DFT results

Q: What does r2SCAN+rVV10 give for Hg2(H4TeO6)(H6TeO6)·2H2O (P-1)?
A: The nearest neighbours (H–O) is 0.97 Å, the nearest neighbours (Te–O) is 1.87 Å and the nearest neighbours (Hg–O) is 2.15 Å.